{"formula": "Ca-substituted polar orthorhombic ZrO₂ with Ca on 3.12% of cation sites, having compensating vacancies on 1.56% and uncompensated vacancies on 3.12% of its O sites", "case": "zero pressure, one Zr₃₁CaO₆₁ SQS", "xc": "DFT-PBEsol", "remark": "not checked against measurements", "B_VRH [GPa]": 197, "GH [GPa]": 91}
{"formula": "aqueous cleavage of the Si-H bond of Si(OSiH3)3-H (a cluster model of silicon's native oxide) by acid hydrolysis with H3O⁺", "case": "1 M etchant, 3 more waters treated explicitly, associative channel", "xc": "ωB97M-V/C-PCM//B3LYP-D4", "remark": "this method missed its lab check; the change with temperature is unreliable; probably too high, as the hydronium must stay beside the bond", "lg(k/s⁻¹) per bond from Eyring theory at 80 °C and c(etchant) = 1 mol/L": -11.5, "lg(k/s⁻¹) per bond from Eyring theory at 160 °C and c(etchant) = 1 mol/L": -9.1}
{"formula": "α-cristobalite SiO₂(101) slab terminated with F at an areal density of 4.9 nm⁻²", "case": "etch step (*O)2SiF2 + CF4(g) → (*O)SiF3 + *OCF3 (CF4 breaking the Si-O back bond; once the site has reacted with 1 HF), A_cell = 1.63 nm²", "xc": "rev-vdW-DF2//r²SCAN+rVV10", "remark": "r2SCAN+rVV10 missed its lab check on barriers", "activation energy from the adsorbed state [eV]": 3.16, "transition-state energy minus the sum of the isolated reactant energies [eV]": 2.99, "back-reaction barrier [eV]": 2.39, "overall Ea (max. rise from any state to a later state) [eV]": 3.16}
{"formula": "gas-phase reaction CH2 → CH + H", "xc": "ωB97M-V//PBE0-D3(BJ)", "BDE at 298 K [kJ/mol]": 421.7, "reaction Gibbs energy, ΔrG, at T = 298 K and p = 1 bar [kJ/mol]": 391, "reaction Gibbs energy, ΔrG, at T = 500 K and p = 1 bar [kJ/mol]": 370, "reaction Gibbs energy, ΔrG, at T = 700 K and p = 1 bar [kJ/mol]": 347}